RbKPb2P2 in P3m1 by PBEsol -> bulk modulus 25 GPa
tetragonal H4NI in P4/nmm, No. 129 by r²SCAN+D3(BJ) -> bulk modulus 14 GPa; vs measured: H4NI (8-coordinate, Pm-3m): bulk modulus 18.8 GPa (8-coordinate polymorph)
tetragonal ScRuC2 in P4/nmm, No. 129, constrained to the ScFeC2 lattice by PBEsol -> bulk modulus 373 GPa
tetragonal Cs2KZrOF5 in I4mm, No. 107 by HSE06 -> bulk modulus 32 GPa
Zr4FePdP2 in Pm by PET-OMat-S (machine-learned potential) -> bulk modulus 138 GPa
monoclinic TiW2NiSi4 in Pm, No. 6 by PBEsol -> bulk modulus 203 GPa
cubic LiAg3 in Pm-3m, No. 221 by vdW-DF-cx -> bulk modulus 84 GPa
tetragonal ordered In0.8Ga0.2N in I-4m2, No. 119 by PET-OMAD-S+D3(BJ) (machine-learned potential) -> bulk modulus 145 GPa
Sc3Hf2TaIr6 in Cmmm by r2SCAN -> bulk modulus 184 GPa
NbIr3 in P63/mmc by HSE06 -> bulk modulus 357 GPa
LaHfPO6 in P312 by r2SCAN -> bulk modulus 166 GPa
rhombohedral Pt4Cu3 in R3, No. 146 by PET-MAD-S 1.6 (machine-learned potential) -> bulk modulus 194 GPa